Computed values

Task: estimate the r2SCAN with spin–orbit coupling result for electrons in YNiBC (space group P4/nmm) (remark: The undoped crystal's own electrons and holes change the coefficient by 10 μV/K or more up to 10²¹ per cm³ at 300 K, up to 10²¹ at 600 K and up to 10²¹ at 900 K, and the second set's often at heavier doping and lower temperature too. Those values hang on the overlap, and on giving electrons and holes the same relaxation time. r2SCAN can close a real gap. HSE06 gives these bands no gap).
Answer: 900 K Seebeck coefficient when doped to 1e+18 carriers per cubic centimeter -13 μV K⁻¹, 900 K Seebeck coefficient when doped to 1e+19 carriers per cubic centimeter -13 μV K⁻¹, 900 K Seebeck coefficient when doped to 1e+20 carriers per cubic centimeter -13 μV K⁻¹ and 900 K Seebeck coefficient when doped to 1e+21 carriers per cubic centimeter -13 μV K⁻¹

Q: What does r2SCAN with spin–orbit coupling give for mobile holes (h⁺) in monoclinic F7 H1 K2 Ti1 (space group P2₁/m, no. 11) (remark: The holes are so heavy that they may hop rather than move in bands, which the calculation assumes)?
A: The 900 K Seebeck coefficient when doped to 1e+18 carriers per cubic centimeter is 895 μV K⁻¹, the 900 K Seebeck coefficient when doped to 1e+19 carriers per cubic centimeter is 697 μV K⁻¹, the 900 K Seebeck coefficient when doped to 1e+20 carriers per cubic centimeter is 498 μV K⁻¹ and the 900 K Seebeck coefficient when doped to 1e+21 carriers per cubic centimeter is 298 μV K⁻¹.

Task: estimate the HSE06 with spin–orbit coupling result for electrons in Ga2SbP (space group P-4m2).
Answer: 900 K Seebeck coefficient when doped to 1e+18 carriers per cubic centimeter -461 μV K⁻¹, 900 K Seebeck coefficient when doped to 1e+19 carriers per cubic centimeter -316 μV K⁻¹ and 900 K Seebeck coefficient when doped to 1e+20 carriers per cubic centimeter -163 μV K⁻¹

Q: What does r2SCAN with spin–orbit coupling give for mobile holes (h⁺) in rocksalt CsBr (space group Fm-3m, no. 225)?
A: The 900 K Seebeck coefficient when doped to 1e+18 carriers per cubic centimeter is 867 μV K⁻¹, the 900 K Seebeck coefficient when doped to 1e+19 carriers per cubic centimeter is 668 μV K⁻¹, the 900 K Seebeck coefficient when doped to 1e+20 carriers per cubic centimeter is 470 μV K⁻¹ and the 900 K Seebeck coefficient when doped to 1e+21 carriers per cubic centimeter is 273 μV K⁻¹.

Q: What does r2SCAN with spin–orbit coupling give for electron transport in orthorhombic Ga2 Sr1 Te4 (space group Cccm, no. 66) (remark: The undoped crystal's own electrons and holes change the coefficient by 10 μV/K or more up to 10¹⁸ per cm³ at 600 K and up to 10¹⁹ at 900 K, and the second set's often at heavier doping and lower temperature too. Those values hang on the gap, and on giving electrons and holes the same relaxation time. r2SCAN usually makes a gap too narrow. HSE06 gives these bands a gap of 0.85 eV)?
A: The 900 K Seebeck coefficient when doped to 1e+18 carriers per cubic centimeter is -227 μV K⁻¹, the 900 K Seebeck coefficient when doped to 1e+19 carriers per cubic centimeter is -250 μV K⁻¹ and the 900 K Seebeck coefficient when doped to 1e+20 carriers per cubic centimeter is -100 μV K⁻¹.

Q: What does r2SCAN with spin–orbit coupling give for electron transport in tetragonal O1 Se1 Th1 (space group P4/nmm, no. 129)?
A: The 900 K Seebeck coefficient when doped to 1e+18 carriers per cubic centimeter is -550 μV K⁻¹, the 900 K Seebeck coefficient when doped to 1e+19 carriers per cubic centimeter is -362 μV K⁻¹ and the 900 K Seebeck coefficient when doped to 1e+20 carriers per cubic centimeter is -176 μV K⁻¹.

Task: estimate the r2SCAN with spin–orbit coupling result for electron transport in hexagonal O9 Si3 Sn1 Sr1 (space group P-6c2, no. 188).
Answer: 900 K Seebeck coefficient when doped to 1e+18 carriers per cubic centimeter -549 μV K⁻¹, 900 K Seebeck coefficient when doped to 1e+19 carriers per cubic centimeter -352 μV K⁻¹ and 900 K Seebeck coefficient when doped to 1e+20 carriers per cubic centimeter -170 μV K⁻¹

Q: What does HSE06 with spin–orbit coupling give for electron transport in orthorhombic Bi2 Mg1 Sr2 (space group Cmc2₁, no. 36)?
A: The 900 K Seebeck coefficient when doped to 1e+18 carriers per cubic centimeter is -272 μV K⁻¹, the 900 K Seebeck coefficient when doped to 1e+19 carriers per cubic centimeter is -285 μV K⁻¹ and the 900 K Seebeck coefficient when doped to 1e+20 carriers per cubic centimeter is -140 μV K⁻¹.